DFT results

Pb3S2Te (space group Immm, No. 71) by r2SCAN meta-GGA (remark: doubtful) -> effective mass of electrons 0.17 m₀
InGaTi5Sb7 (space group R3m, No. 160) by r2SCAN meta-GGA -> formation energy per atom -0.12 eV atom⁻¹
TaTiPtSe6 (space group Cm, No. 8), at 0.5 GPa by r²SCAN+rVV10 -> density of states N(E) averaged over approximately EF ± 0.2 eV 0.513 states/eV per atom
HfTaV2C4 (space group C2/m, No. 12), +3% [100] uniaxial strain by BEEF-vdW (remark: doubtful: the average over energy may be far from the value at the Fermi level itself, and can even change the other way) -> density of states N(E) averaged over approximately EF ± 0.2 eV 0.424 states/eV per atom
LiAcFeH6 (space group P3m1, No. 156), -1% [0001] uniaxial strain by HSE06 hybrid DFT -> computed Eg (direct) 2.817 eV, strain energy per atom 0.358 meV atom⁻¹, longitudinal stress in uniaxial tension (+) or compression (−) -0.994 GPa
Fe4CoPd2Ni (space group I4/mmm, No. 139) by r2SCAN meta-GGA -> atomic volume 12.6 Å3/atom
MnPt5Zn4 (space group P4/mmm, No. 123) by DFT (PBEsol) -> formation energy per atom -0.51 eV atom⁻¹
HfNbSi4C6 (space group Cm, No. 8) by HSE06 hybrid DFT -> computed Eg 0.00 eV